Computed values

Crystal  Space group  Case  Method  Remark  Result
hawleyite (cadmium sulfide)  -  Sb_Cd  r²SCAN with HSE06 band edges  a further charge may be stable; a charge may not be stable  highest thermodynamically stable charge state 3 e
initially bare Ru(0001), after adsorbing 4.0 S per nm²  -  reaction 1/2 S2(g) → S(surface), 0.76 nm² cell  RPBE//r²SCAN+rVV10  r2SCAN+rVV10 missed its lab check  mean energy change of the reaction on going from zero to this coverage -2.89 eV; mean ΔE_rxn from 1.3 nm⁻² up to this coverage -2.88 eV
polar orthorhombic (Pca21) ZrO2 with Ce on 6.25% of the cation sites  -  clamped to the polar phase's (111) plane at -1% biaxial strain, in its own lowest orientation, one quasi-random Zr30Ce2O64 cell  DFT-PBEsol  not checked against measurements  film energy relative to the polar orthorhombic phase (Pca2_1) film 0.0 meV per formula unit
Ru2Si  Pnma  free-standing 0.99 nm thick (001) film, 16 atomic layers, both faces Si-terminated and cut 0.24 Å above the next Ru layer  RPBE on rescaled r²SCAN geometries  -  DOS at EF 0.841 states/(eV atom)